Calculated properties

When an O atom (bonded to 1 In and 2 Ga; 2.85 Å from the defect) at an O vacancy holding one H (charge +1; as H on metal; the missing O was bonded to 1 In, 2 Ga and 1 Zn; nearest metals Ga at 1.9 Å, Ga at 2.2 Å, In at 2.3 Å, Zn at 2.5 Å and Ga at 3.0 Å) in underdense amorphous InGaZnO₄ of density 4.75 g/cm³ is calculated with r2SCAN (remark: such values missed their lab check; a learned potential made the glass), the quadrupole coupling C_Q of ¹⁷O is 5.19 MHz and the field-gradient asymmetry η is 0.33.